{"compound": "Cd1 S2 Sn1", "space_group": "#186", "system": "(10-10)-oriented surface, 14.1 Å film", "method": "HISS", "remark": "doubtful: it includes the strain energy of another functional's geometry", "E_surf [J m-2]": 0.10}
{"compound": "Na1 P1 Se3", "space_group": "#2", "system": "(100)-oriented surface, 11.8 Å film", "method": "SG4", "remark": "doubtful: it includes the strain energy of another functional's geometry", "E_surf [J m-2]": 0.10}
{"compound": "AgCuNiSn", "space_group": "R-3m", "system": "(10-10) surface, 5.0 Å film", "method": "DFT (LDA)", "remark": "doubtful: it includes the strain energy of another functional's geometry", "E_surf [J m-2]": 1.33}
{"compound": "aluminum oxide", "space_group": "#14", "system": "(001)-oriented surface, 10.1 Å film", "experiment": "Al2O3 (phase not stated): mean surface energy = 0.905 J/m² (polycrystal)", "method": "rigid-ion Morse (force field)", "E_surf [J m-2]": 2.10}
{"compound": "S3 Te1 Zn4", "space_group": "#160", "system": "(11-20)-oriented surface, 7.8 Å film", "method": "DFT-HSE06", "E_surf [J m-2]": 0.28}
{"compound": "Ag5 Sn1", "space_group": "#12", "system": "(100)-oriented surface, 9.5 Å film", "method": "mBEEF", "remark": "doubtful: it includes the strain energy of another functional's geometry", "E_surf [J m-2]": 0.59}
{"compound": "N2 P1 U2", "space_group": "#164", "system": "(10-11)-oriented surface, 11.6 Å film", "method": "optPBE-vdW", "remark": "doubtful: it includes the strain energy of another functional's geometry", "E_surf [J m-2]": 2.00}
{"compound": "osmium ditelluride", "space_group": "#58", "system": "(010)-oriented surface, 9.6 Å film", "method": "DFT-HSE06", "remark": "doubtful: it includes the strain energy of another functional's geometry", "E_surf [J m-2]": 1.26}
{"compound": "Al1 Nb1 Rh1 Ru1", "space_group": "#99", "system": "(110)-oriented surface, 8.5 Å film", "method": "DFT-HSE06", "remark": "doubtful: it includes the strain energy of another functional's geometry", "E_surf [J m-2]": 2.20}
{"compound": "Fe3 Pd2 Pt1", "space_group": "#47", "system": "(110)-oriented surface, 6.5 Å film", "method": "DFT-PBEsol", "E_surf [J m-2]": 2.03}
{"compound": "Ni1 Sn4", "space_group": "#125", "system": "(100)-oriented surface, 12.5 Å film", "method": "MACE-MPA-0 (machine-learned potential)", "E_surf [J m-2]": 0.55}
{"compound": "Ag1 F5 K1", "space_group": "#12", "system": "(100)-oriented surface, 4.2 Å film", "method": "DFT-r2SCAN", "E_surf [J m-2]": 0.12}
{"compound": "Bi2 O4 Zn1", "space_group": "#12", "system": "(010)-oriented surface, 3.4 Å film", "method": "DFT-HSE06", "E_surf [J m-2]": 0.35}
{"compound": "Ag1 La2 Sr1", "space_group": "#99", "system": "(110)-oriented surface, 5.3 Å film", "method": "PET-OMAD-S (machine-learned potential)", "E_surf [J m-2]": 0.52}
{"compound": "cobalt phosphosulfide", "space_group": "#14", "system": "(100)-oriented surface, 10.7 Å film", "method": "SevenNet-l3i5 (machine-learned potential)", "E_surf [J m-2]": 0.60}
{"compound": "Ag1 Au2 Cu2 Pd2", "space_group": "#12", "system": "(001)-oriented surface, 5.9 Å film", "method": "DFT-HSE06", "remark": "doubtful: it includes the strain energy of another functional's geometry", "E_surf [J m-2]": 1.25}
{"compound": "Au2 Ga1 Zr1", "space_group": "#225", "system": "(110)-oriented surface, 11.6 Å film", "method": "DFT-HSE06", "remark": "doubtful: it includes the strain energy of another functional's geometry", "E_surf [J m-2]": 1.17}
{"compound": "Al2 Co3 W1", "space_group": "#123", "system": "(110)-oriented surface, 5.8 Å film", "method": "optPBE-vdW", "remark": "doubtful: it includes the strain energy of another functional's geometry", "E_surf [J m-2]": 2.54}
{"compound": "Cu2 Mo1 Ni1", "space_group": "#99", "system": "(110)-oriented surface, 5.5 Å film", "method": "HSE12s", "remark": "doubtful: it includes the strain energy of another functional's geometry", "E_surf [J m-2]": 2.14}
{"compound": "DyS", "space_group": "Fm-3m", "system": "(110) surface, 3.9 Å film", "method": "PET-OMat-S (machine-learned potential)", "remark": "not the ground state", "E_surf [J m-2]": 0.96}
{"compound": "F3 In1 Mn1", "space_group": "#40", "system": "(100)-oriented surface, 4.1 Å film", "method": "DFT-PBEsol", "remark": "not the ground state", "E_surf [J m-2]": 0.20}
{"compound": "Be1 Te4 Zn3", "space_group": "#121", "system": "(100)-oriented surface, 14.9 Å film", "method": "SevenNet-0+D3(BJ) (machine-learned potential)", "E_surf [J m-2]": 0.89}
{"compound": "Hf1 Nb1 Sn1 Ti1", "space_group": "#99", "system": "(110)-oriented surface, 12.3 Å film", "method": "DFT-HSE06", "remark": "doubtful: it includes the strain energy of another functional's geometry", "E_surf [J m-2]": 1.70}
{"compound": "Ag1 Au2 Co1 In1", "space_group": "#156", "system": "(11-20)-oriented surface, 8.7 Å film", "method": "DFT-HSE06", "remark": "doubtful: it includes the strain energy of another functional's geometry", "E_surf [J m-2]": 0.83}